Crystal; Symmetry; Case; Method; Remark; Result
heavily magnesium-doped GaAlAs2 (P-4m2) with 12.5% aluminum-site substitution (1.4×10²¹ cm⁻³); -; ordered alloy, periodically repeated neutral dopants, lattice constants fixed at the undoped r2SCAN values, no SOC; HSE06 on r2SCAN geometries; not checked against measurements; "band velocity relative to the undoped band's (corrected for the array's band folding, at the Fermi surface) 0.95; spectral weight kept by the unfolded band (at the Fermi surface) 83 %; share of the band on Mg (at the Fermi surface) 1.4 %; share of the band on the replaced atom before doping (at the Fermi surface) 1.1 %"
bare β-Ga2O3(010); -; "C atom (in C4H10Al; bonded to 2 H, C and Al) of reacted AlEt3 (split into C4H10Al (on Ga and O) and C2H5 (on Ga)), coverage 0.73 per nm²"; HSE06 ΔSCF on r2SCAN+rVV10 geometries; "its lab check passed, but had no case like this; the surface is metastable, as it has a lower form; other products may be lower"; core-level C 1s binding energy (from the vacuum level of the adsorbate-free surface, calibrated to one measured line) 289.48 eV
h-boron nitride; P63/mmc; defect pair of C incorporated on the N sublattice and the N vacancy (C_N–V_N), at the measured lattice, charge +1, spin 1/2, about Cs symmetry, nucleus: N with 3 B at 1.41 to 1.47 Å, 2.48 Å from the atom with the most spin; PBEsol on HSE06 geometries; -; "isotropic ¹⁴N hyperfine coupling a 0.85 MHz; axial ¹⁴N hyperfine coupling b (A∥ = a + 2b) 2.64 MHz; quadrupole coupling eQVzz/h of ¹⁴N -0.82 MHz; net spin on the atom (in its Voronoi cell) 0.050 electrons"
amorphous ternary oxide containing gallium and zinc in a mole ratio of 1 to 1; -; "Zn atom (bonded to 4 O; 3.62 Å from the defect) at an O vacancy holding one H (charge -1; as H on metal; the missing O was bonded to 1 Ga and 2 Zn; nearest metals Zn at 1.5 Å, Zn at 2.1 Å, Ga at 2.7 Å, Ga at 2.9 Å and Ga at 3.4 Å)"; LAK on r2SCAN geometries; "such values missed their lab check; a learned potential made the glass; metals trap two of the electrons"; quadrupole coupling C_Q of ⁶⁷Zn -19.1 MHz
tungsten disilicide; I4/mmm; bound N–vacancy pair, with the vacancy on the Si site,, N coordinated by 1 Si and 4 W, vacancy formation energy included, N from NH3 releasing H2, removed Si referenced to elemental Si; r2SCAN+rVV10 on rescaled r2SCAN geometries; "not checked against measurements; vacancy energies converge slowly with the cell's size in this crystal"; "solution energy (without zero-point energy) 4.30 eV; solution energy (with zero-point energy from r2SCAN) 3.86 eV"
the aqueous equilibrium [Zr(C3H3O4)(OH)(H2O)4]²⁺ ⇌ [Zr(C3H2O4)(OH)(H2O)4]⁺ + H⁺; -; ligand, in any protonation state: malonate; PBE0-D3(BJ)/SMD//B3LYP-D4 with 12 explicit outer waters; "the same calculation in ωB97M-V/SMD missed its lab check; the method's mean absolute error on like measurements is 2.2 log units"; pKa at 25 °C -1.2
aqueous conversion of [Co(NH2OH)3(H2O)3]²⁺ (octahedral, quartet, ligand bound by 1 O on N and 2 amine N, protonated at O on N ×2 and amine N) to [Co(NH2OH)3(H2O)3]²⁺ (octahedral, quartet, ligand bound by 2 O on N and 1 amine N, protonated at O on N and amine N ×2); -; ligand, in any protonation state: hydroxylamine; ωB97M-V/SMD//B3LYP-D4 with 12 explicit outer waters and a learned potential's vibrations; "not checked against measurements; unsure by about 10 kJ/mol"; standard Gibbs energy change at 25 °C 11.0 kJ/mol
bare AlN(10-10) surface; -; "surface Al atom (bonded to 3 N, and to O of the adsorbate; level with the adsorbate-free surface's top heavy atom; Al-N 1.87 to 1.90 Å, Al-adsorbate O 1.88 Å; one of 3 alike) beside intact adsorbed Mo(CO)6, at a coverage of 1.08/nm²"; PBEsol ΔSCF on r2SCAN+rVV10 geometries; "its lab check passed, but had no case like this; its calibration, in a metal, may not carry over; a bond of the surface opens"; core-level Al 2p3/2 binding energy (from the vacuum level of the adsorbate-free surface, calibrated to one measured line) 78.74 eV
the aqueous oxidation of the Si-Si bond of SiF3-SiH3 (a cluster model of silicon) by H2O2 with HCl; -; 3 further explicit waters, etchant at 1 mol/L, its parts already together, multistep oxidation; ωB97M-V/C-PCM//B3LYP-D4; "this method missed its lab check; in ωB97M-V/SMD it lies below a neighboring minimum, so is no barrier from that side"; Gibbs energy of the first transition state relative to the separated reactants (Si-O forms and H transfer, 25 °C) 53.1 kJ/mol
diffusion of the pair of substitutional Ag and a vacancy on Si sites in bulk C11b MoSi2; -; -; RPBE; not checked against measurements; migration barrier 0.78 eV
the reaction Al(CH3)2Cl2* + NiCl* → Al(CH3)Cl2* + Ni(CH3)Cl* on Al-terminated NiAl(100); -; -; optB88-vdW//rev-vdW-DF2; "the same calculation in rev-vdW-DF2 missed its lab check; the saddle is only one stage's, and another may be higher; DFT didn't follow the whole path"; activation barrier from the separately adsorbed reactants 0.38 eV
3C-silicon carbide; F-43m; Zn incorporated on the Si sublattice (Zn_Si), 3C polytype, charge -1, spin 1/2, about C3v symmetry, nucleus: Si with 4 C at 1.88 to 1.89 Å, 3.43 Å from the atom with the most spin, mean of 3 alike; DD-PBE0 on HSE06 geometries; -; net spin on the atom (in its Voronoi cell) -0.001 electrons
the aqueous cleavage of the Si-Ge bond of Si(GeH3)3-GeH3 (a cluster model of SiGe) by water (helped by NH3); -; 3 further explicit waters, etchant at 1 mol/L, associative path; ωB97M-V/C-PCM//B3LYP-D4; this method missed its lab check; Gibbs energy of the product complex relative to the separated reactants (25 °C) -2.6 kJ/mol
amorphous InGaZnO_x (In/Ga/Zn molar ratio 2/1/3); -; "O atom (bonded to 2 In and 2 Zn; 3.05 Å from the defect) at an O vacancy holding two H (charge 0; as two H on metals; the missing O was bonded to 1 Ga and 3 Zn; nearest metals Zn at 1.9 Å, Zn at 2.0 Å, Zn at 2.5 Å, Ga at 3.2 Å and Zn at 3.3 Å)"; LAK on r2SCAN geometries; "such values missed their lab check; a learned potential made the glass"; quadrupole coupling C_Q of ¹⁷O 2.67 MHz
the reaction N2* → 2 N* on Ru(10-15) precovered with 8.9 NH per nm²; -; 1.35 nm² cell; harmonic transition-state theory on r2SCAN+rVV10//rev-vdW-DF2; "the same calculation in rev-vdW-DF2 missed its lab check on clean surfaces' barriers; the layer rearranges into a higher form than its reference, and a lower one may exist; the barrier may be too high, as the path starts above the reactants' lowest state"; log10 of the backward rate constant in s⁻¹ (300 °C, per site at unit coverages) 2.6
Si2H6 adsorbed on Si-terminated NiSi2(111) precovered with 15.6 Ni per nm²; -; 1.15 nm² surface supercell; rev-vdW-DF2; "this method missed its lab check on clean surfaces; the surface itself rearranges; an adsorbate has partly split"; adsorption energy (negative if bound) -2.71 eV